DFT results

Within r2SCAN, Gd3Os (Pnma, orthorhombic) is found to have a computed band-gap energy of 0.00 eV.
CdZn4S5 (P3m1) was studied in r2SCAN, where its volume per atom equals 20.7 Å^3/atom.
Sr(OH)Cl (P63mc, hexagonal) was studied in r2SCAN, where its heat of formation equals -2.35 eV atom⁻¹.
Th2SbN2 (I4/mmm, tetragonal) was studied in r2SCAN, where its net magnetization equals 0.00 μB per atom.
TiGe (Pnma, orthorhombic) was studied in the RPA on formation and cohesion (on r2SCAN's orbitals) (remark: from hcp Ti), where its ACFDT-RPA formation energy equals -0.59 eV atom⁻¹.
NbCrCo (Amm2, orthorhombic) was studied in r2SCAN (remark: the magnetic order is undecided), where its largest atomic magnetic moment equals 1.64 μB, its μ_0M equals 0.53 T, its spin polarization ratio at the Fermi energy (absolute value) equals 9 % and its magnetic energy difference ΔE = E_other − E_FM (lowest-energy other order) equals 2 meV per magnetic atom.
HfV3O9 (Cc) was studied in r2SCAN+DMFT at 600 K, paramagnetic, where its maximum instantaneous local moment along a single axis (DMFT) equals 1.56 μB and its largest persistent on-site moment along one axis in the paramagnetic DMFT solution equals 0.85 μB.
Within r2SCAN, OsSn (P213, cubic) is found to have a shear modulus G of 80.7 GPa and a Young's modulus of 212 GPa.